Crystal  Space group  System  Functional  Remark  Result
ZnCoTe3O8  C2, monoclinic  -  r²SCAN+U  -  absolute value of the nuclear quadrupole coupling constant of cobalt 70.9 MHz; highest nuclear quadrupole resonance frequency of cobalt 14.6 MHz
Ta5Ir4Au  P4/mmm  193Ir Mössbauer spectrum  DFT (r2SCAN)  -  average isomer shift relative to Ir metal 0.91 mm/s
Ta2Ru5B2As  P4/mbm, tetragonal  -  DFT (r2SCAN)  -  unscreened intraband plasma energy 3.36 eV; minimum Drude plasma frequency over polarization directions 2.20 eV; solar-weighted absorptance of an optically thick sample 47 %; fraction of daylight transmitted by a 10-nm-thick film 16 %; hyperbolic window width 0.02 eV; average interband ε₂ between 800 and 2500 nm 18
KCo2CrCl8  R-3, rhombohedral  -  r²SCAN+U+rVV10  -  saturation magnetic polarisation Js 0.12 T
Dy3Rh3Ga8  Immm  -  DFT (r2SCAN)  -  Re(ε) at 633 nm 2.4; imaginary part of the dielectric constant at a wavelength of 633 nm 22
Fe3Co  Pmma, orthorhombic  -  DFT (r2SCAN)  -  elastic stiffness constant C11 288 GPa; elastic stiffness constant C12 154 GPa; elastic stiffness constant C13 147 GPa; elastic stiffness constant C22 337 GPa; elastic stiffness constant C23 93.4 GPa; elastic stiffness constant C33 357 GPa
YFeAl2  Cmcm, orthorhombic  -  DFT (r2SCAN)  metallic, and in good metals electrons carry most of the heat  K/μ 1.67; longitudinal acoustic velocity 5.88 km s⁻¹; sound velocity vT (shear mode) 3.39 km s⁻¹; average sound velocity 3.77 km s⁻¹; ΘD 425 K; minimum lattice thermal conductivity 1.0 W/(m·K)
Na2VCl4  Cmmm  -  r²SCAN+U  -  V–Cl nearest-neighbor distance 2.51 Å; Na–Cl nearest-neighbor distance 2.76 Å